r2SCAN-D4//ωB97X-D3(BJ) predicts that the polar dissociation of an isolated CoH2Cl molecule by electron impact to isomerized CoHCl⁺ and H⁻ (remark: not checked against measurements; a ground state's spin is unsure; a species has a lower, rearranged form) has a thermochemical threshold at 0 K of 9.28 eV.

r2SCAN+rVV10 predicts that Ti-site co-substituted SrTiO3 perovskite (1 Sc + 1 Ta, 4-f.u. cell) (zero-stress geometry in P1, lowest-energy atomic arrangement found, axes chosen so that apc ≤ bpc ≤ cpc) (remark: not checked against measurements; functionals disagree on how polar it is; the cell is polar, so this may be a frozen ferroelectric's response; its symmetry isn't settled; omits the quantum motion that keeps real SrTiO3 non-polar; includes local shifts around the defects) has an ionic dipole moment per unit volume from formal charges of 7.9 μC/cm².

RPBE//r2SCAN+rVV10 predicts that the reaction Mo(NMe2)4 → C8H23MoN4* + H* (by C-H scission; Mo(NMe2)4 = tetrakis(dimethylamido)molybdenum) on clean W(110) (slab cell with a surface area of 1.13 nm²) (remark: not checked against measurements; other bonds change too) has a ΔEr for forming the adsorbed products from the non-interacting reactants of -1.70 eV.

ωB97M-V/SMD//B3LYP-D4 predicts that the aqueous cleavage of the Si-Si bond of Si(OH)3-SiH3 (a cluster model of silicon) by HF2⁻ (3 further explicit waters, etchant at 1 mol/L, an alternative to the lowest path found, associative path) (remark: this method missed its lab check) has an effective activation Gibbs energy at 25 °C (maximum rise above the lowest preceding minimum, reactants included) of 55.5 kJ/mol.

r2SCAN predicts that an O atom (bonded to 3 Ga; 3.10 Å from the defect) at interstitial H (charge -1; as a hydroxyl; nearest metals Ga at 2.4 Å, Ga at 2.4 Å, Ga at 2.8 Å, Ga at 3.2 Å and Ga at 3.4 Å) in glassy Ga2O3 (remark: such values missed their lab check; a learned potential made the glass; metals trap two of the electrons, and in HSE06 such forms are almost never as stable as charge +1; includes a lasting rearrangement of the glass) has a C_Q(¹⁷O) of 4.15 MHz and an asymmetry parameter of the nuclear quadrupole interaction of 0.33.

CCSD(T)//ωB97X-D3(BJ) predicts that gaseous MoF3 (name: molybdenum trifluoride) (remark: not checked against measurements; a ground state's spin is unsure) has an adiabatic electron affinity (EA_a) of 1.28 eV and a vertical photodetachment energy of the anion of 2.33 eV.

r2SCAN+rVV10 gives the reaction Mo(NtBu)2(NMe2)2 → Mo(NtBu)2(NMe2)* + NMe2* (Mo(NtBu)2(NMe2)2 = bis(tert-butylimido)bis(dimethylamido)molybdenum) at a full inhibitor layer of butanal (bound by butanal → C4H7O* + ½ H2; 5.6 per nm²), less one molecule per cell, on pristine TiN(100) (slab cell with a surface area of 1.78 nm²) (remark: an unconfirmed saddle) a r‡(Mo–N) for the reacting atoms of 2.85 Å and a r‡(N–Ti) for the reacting atoms of 2.30 Å.

LAK on r2SCAN geometries predicts that a Ga atom (bonded to 5 O; 2.75 Å from the defect) at an O vacancy holding two H (charge +2; as one H on metal and a hydroxyl; the missing O was bonded to 1 In and 2 Ga; nearest metals Ga at 1.6 Å, In at 2.1 Å, Ga at 2.7 Å, Ga at 3.0 Å and In at 3.2 Å) in amorphous In-Ga oxide (In:Ga = 1:1) (remark: such values missed their lab check; a learned potential made the glass) has a C_Q(⁷¹Ga) of 20.9 MHz.

HSE06 gives Ga-site Re in gallium nitride (ground-state configuration in each charge state) (remark: not checked against measurements) a CTL (+1/0) referenced to the valence band edge, cell volume changed hydrostatically by -1.5% of 2.859 eV, a CTL (+1/0) referenced to the valence band edge, cell volume changed hydrostatically by +1.5% of 2.856 eV, a (+1/0) charge transition level above the VBM at -2% biaxial strain in the (001) plane of 2.810 eV, a (+1/0) charge transition level above the VBM at +2% biaxial strain in the (001) plane of 2.771 eV, a defect level E(+1/0) − Ev in the most stable orientation, uniaxially stressed along [100] to -1% strain of 2.818 eV and a defect level E(+1/0) − Ev in the most stable orientation, uniaxially stressed along [100] to +1% strain of 2.838 eV.

LAK on r2SCAN geometries gives an O atom (bonded to 4 In; 2.74 Å from the defect) at an O vacancy holding two H (charge +2; as one H on metal and a hydroxyl; the missing O was bonded to 4 In; nearest metals In at 2.1 Å, In at 2.2 Å, In at 2.3 Å, In at 2.7 Å and In at 3.6 Å) in amorphous InGaZnO_x (In/Ga/Zn molar ratio 4/1/1) (remark: such values missed their lab check; a learned potential made the glass; includes a lasting rearrangement of the glass) a C_Q(¹⁷O) of -1.23 MHz.

ωB97X-D3(BJ) gives the gas-phase oxidative addition Ir(hfac)(CO)2 + H2 → IrH2(hfac)(CO)2 (hfac: hexafluoroacetylacetonate) a Hirshfeld atomic charge q(Ir) in the product of 0.16 e.

transition-state theory with Eckart tunneling on PBE0-D3(BJ)//ωB97X-D3(BJ) predicts that the gas-phase reaction CoCp(CO) + C6H5OH → CoH(OC6H5)Cp(CO) (second reactant: a molecular model of a phenolic hydroxyl; surface modeled: an oxidised carbon mask, or a resist) (remark: not checked against measurements; needs a change of spin, so may be far slower) has a base-10 logarithm of the bimolecular rate constant in cm³ molecule⁻¹ s⁻¹ for the singlet path at 100 °C in the high-pressure limit of -29.7, a base-10 logarithm of the bimolecular rate constant in cm³ molecule⁻¹ s⁻¹ for the singlet path at 200 °C in the high-pressure limit of -27.0, a base-10 logarithm of the bimolecular rate constant in cm³ molecule⁻¹ s⁻¹ for the singlet path at 300 °C in the high-pressure limit of -25.1 and a base-10 logarithm of the bimolecular rate constant in cm³ molecule⁻¹ s⁻¹ for the singlet path at 400 °C in the high-pressure limit of -23.8.

r2SCAN+rVV10 predicts that polar orthorhombic (space group No. 29) Hf0.5Zr0.5O2 co-substituted with Gd (6.25% of cation sites) and Ce (3.12% of cation sites) plus compensating O-site vacancies (1.56% of O sites) (σ = 0, single SQS configuration, Zr15Hf14Gd2CeO63) (remark: not checked against measurements) has a tr(ε∞)/3 of 4.91.

HISS + transition-state theory with a kT/h prefactor predicts that a Si dangling bond (Si₂O back-bonds) near the interface of SiO2 with Si0.75Ge0.25(001) strained to the Si lattice (0.7 Å into the Si0.75Ge0.25 from interface 2, total charge 0, reaction: Si-H + HF → Si-F + H2) (remark: one path at one site in one model; an end point may not be fully relaxed; not checked against measurements) has a decadic logarithm of the forward rate constant in 1/s, corrected for zero-point energy, at 125 °C of -4.0 and a decadic logarithm of the forward rate constant in 1/s, corrected for zero-point energy, at 400 °C of 3.2.

ωB97M-V//r2SCAN+rVV10 gives the reaction Y-O-H* + Hf(NMe2)4 → Y-O-Hf(NMe2)3* + HNMe2 (next cycle's ligand exchange; following O-H* + YCp3 → O-Y(C5H5)2* + CpH and then O-Y(C5H5)2* + H2O → O-Y(C5H5)(OH)* + CpH and then O-Y(C5H5)(OH)* + H2O → O-Y(OH)2* + CpH; the grafted Y is bonded to three O and one OH of the surface) on SiO2(101) surface (α-cristobalite) bearing 4.9 OH/nm² as single silanols (lateral cell area of 1.63 nm²) (remark: r2SCAN+rVV10 missed its lab check on barriers; a barrierless path may exist; a lower path may exist; a surface group had already gained or lost an atom, unlike in the equation; the reference surface relaxed to a lower form; the starting fragment isn't quite the equation's) an energy barrier measured from the adsorbed state of 0.35 eV, a saddle-point energy relative to the separated reactants of -1.49 eV and a ΔE‡_rev (adsorbed products) of 1.03 eV.

optB88-vdW//rev-vdW-DF2 gives CH2C(CH)C(CH2)CH2 adsorbed on Ru/Si-terminated CsCl-type RuSi(110) (remark: the same calculation in rev-vdW-DF2 missed its lab check) an energy of formation from CH4(g) and H2(g) of 6.69 eV.

rev-vdW-DF2 predicts that the reaction CH3OH* → CH2OH* + H* on Ru(0001) precovered with 1.3 (EtCp) per nm² (1.59 nm² cell) (remark: this method missed its lab check on clean surfaces' barriers; the clean surface's cell may differ in width) has a change in transition-state energy from the clean surface, with both energies relative to the gas of 0.19 eV.

r2SCAN with semicore states predicts that the 96 O atoms in glassy InGaZnO4 (quenched sample no. 3, free of defects) (remark: such values missed their lab check; a learned potential made the glass) has a mean absolute ¹⁷O NQCC (C_Q) over all O nuclei of 3.80 MHz, a magnitude of the ¹⁷O quadrupole coupling constant C_Q averaged over the 48 atoms with 3 metal nearest neighbors of 5.04 MHz and a magnitude of the ¹⁷O quadrupole coupling constant C_Q averaged over the 48 atoms with 4 metal nearest neighbors of 2.56 MHz.

ωB97M-V//r2SCAN+rVV10 gives acetone adsorbed on fluorinated monoclinic HfO2(-111), with 18.3 F per nm² (molecular adsorption, coverage 0.76 nm⁻²) (remark: not checked against measurements; the surface is metastable, as it has a lower form; a bond of the surface opens) an electronic adsorption energy ΔE_ads, exothermic negative of -1.47 eV.

r2SCAN+rVV10 on rev-vdW-DF2 geometries gives an ordered monolayer of the carboxylic acid C13H23F3O2 (R-COOH → RCOO* + ½ H2, R = 12,12,12-trifluorododecyl) on clean Cu(111) (3.64 × 10¹⁴ molecules/cm², 1 per cell) (remark: this kind of calculation missed its lab check; such changes were mostly too negative) a work function shift ΔΦ on coating of -0.22 eV.

HSE06+rVV10 on r2SCAN+rVV10 geometries predicts that one Ga atom on free-standing monolayer h-BN with a six-atom hole (one ring) whose 6 rim atoms each carry one H (remark: the same calculation in r2SCAN+rVV10 missed its lab check) has a depth of the deepest binding site below the free-atom energy (positive if bound) of 0.56 eV, a penetration transition-state energy vs. free atom of 0.58 eV, a ΔE at the most stable site, relative to an adatom on the defect-free sheet of -0.25 eV and a saddle-point energy for permeation through the sheet, relative to an adatom on the pristine sheet of 0.89 eV.

r2SCAN gives solute Ni atoms in hexagonal titanium diboride (space group P6/mmm) (element-rich limits at μi = μi(pure element) or where a vacancy formation energy reaches zero, other compounds neglected) (remark: this method missed its lab check; may not be converged with the cell's size; this route is in doubt) an equilibrium activation energy Q for diffusion via Ti vacancies in the Ti-rich limit, measured from its lowest-energy site of 13.33 eV and an equilibrium Ea for Ti-vacancy-assisted diffusion from the ground-state site, B-rich of 6.49 eV.

ωB97M-V//ωB97X-D3(BJ) predicts that the gas-phase dissociation RuCpEt⁺ → RuEt⁺ (rearranged) + Cp (remark: not checked against measurements) has a dissociation energy at 0 K of 4.24 eV.

r2SCAN with HSE06 band edges predicts that Mg in an interstitial position in aluminum nitride (chemical potentials referenced to the elemental phases) (remark: a lower state may be missing; not checked against measurements) has a formation energy with the Fermi level at midgap of 4.57 eV and a defect charge state q (EF at midgap) of 2 e.

BEEF-vdW on rescaled rev-vdW-DF2 geometries predicts that Al in place of one Si atom 5.4 Å below the Si-terminated C49-TiSi2(021) surface (axes a < c < b) (remark: the same calculation in rev-vdW-DF2 missed its lab check on pure metals; the real surface would probably be partly covered by its own adatoms) has a substitution energy E_sub (Al on the Si site, elemental solid reference states) of 0.32 eV.

PBEsol ΔSCF on r2SCAN+rVV10 geometries predicts that a Mg atom (bonded to 4 C, and to 2 Si of the surface) of intact adsorbed MgCp2 on bare Si(100) in the p(2×2) buckled-dimer reconstruction (surface concentration Γ = 0.85 nm⁻²) (remark: not checked against measurements; partly dissociated, with a bond stretched by over 18%) has a core-level Mg 2p3/2 binding-energy shift (relative to Mg bonded to 10 C in gaseous MgCp2) of -0.69 eV.

r2SCAN gives an O atom (bonded to 2 In and 1 Ga; 3.14 Å from the defect) at interstitial H (charge -1; as a hydroxyl; nearest metals Ga at 2.4 Å, In at 2.5 Å, In at 2.6 Å, Zn at 2.7 Å and In at 3.0 Å) in amorphous InGaZnO_x (In/Ga/Zn molar ratio 2/1/1) (remark: not checked against measurements; a learned potential made the glass; it may ionize in a larger cell; metals trap two of the electrons, and in HSE06 such forms are almost never as stable as charge +1; without the cell's charged background, about 0.2 eV higher per unit of positive charge; with the core hole its sign may differ) an initial-state O 1s core-level binding energy shift relative to the O average in the defect-free film of -0.13 eV and an initial-state ΔBE(O 1s) vs. the same atom without the defect of -0.02 eV.

HSE06-D3(BJ)//r2SCAN+rVV10 predicts that the etch step CH3Cl(g) → CH3 (on 1 O) + Cl (on 2 Zn) (CH3Cl breaking its C-Cl bond) on bare (10-10) surface of wurtzite ZnO (1.34 nm² slab model) (remark: not checked against measurements) has an adsorption energy of the pre-reaction complex (negative if exothermic) of -0.74 eV and an energy of the product state with respect to the non-interacting reactants of -1.59 eV.

r2SCAN+rVV10 predicts that initially bare anatase TiO2(101), after adsorbing 7.8 HF per nm² (1.16 nm² cell) (remark: a rebuilt layer, which a real surface needn't reach; from a provisional projection) has a mean ICOHP for H-O pairs where the added H binds to 1 O of -8.76 eV and a mean H-O bond order (ICOBI) for added H bonded to 1 O of 0.69.

LC-ωPBE-D3(BJ)/SMD//B3LYP-D4 predicts that the aqueous cleavage of the Si-O bond of SiF-O at a corner of the cage Si4O6, whose other corners bear H (a cluster model of SiO2) by H3PO4 (associative attack at 1 molar etchant, with 3 more water molecules included explicitly) (remark: this method missed its lab check) has a relative Gibbs energy of TS4 (Si-O bond breaking, 25 °C, separated reactants set to zero) of 21.4 kJ/mol and a ΔGPC relative to isolated reactants (T = 25 °C) of -62.2 kJ/mol.

RPBE//rev-vdW-DF2 gives the surface reaction CH3C(C)(CH3)NH2_ads → CH3C(C)CH3_ads + NH2_ads over Rh(111) (remark: not checked against measurements) a reaction energy with each species adsorbed separately of -0.17 eV.

r2SCAN predicts that the hcp Ru(0001) / 3 atomic planes of Ta-terminated rock-salt TaN(111) / CsCl-type RuAl(110) junction (listed from the bottom up, matched at 21:16:11 surface cells, strained by up to 2.7%, each crystal's close-packed rows turned from the last one's by 11° then 11°) (remark: an idealized interface) has a d_interlayer (TaN/top RuAl) of 2.32 Å, a shortest N–Al interatomic distance at the upper RuAl/TaN interface of 3.66 Å, a shortest N–Ru interatomic distance at the upper RuAl/TaN interface of 3.45 Å, a shortest Ta–Al interatomic distance at the upper RuAl/TaN interface of 2.64 Å and a shortest Ta–Ru interatomic distance at the upper RuAl/TaN interface of 2.38 Å.